DFT results

Compound  Space group  Theory  Result
RbCuThSe3  Cmcm, #63  r2SCAN+rVV10  heat of formation -1.5 eV atom⁻¹
CsTbP4O12  P21, #4  r2SCAN meta-GGA  electron effective mass 0.56 mₑ
Pd2Ag6Au3  P-1  r2SCAN meta-GGA  heat of formation -0.1 eV atom⁻¹
La2NiAu3Al4  P-4m2  r2SCAN meta-GGA  ρλ product along the least favorable axis 31.9 ×10⁻¹⁶ Ω m²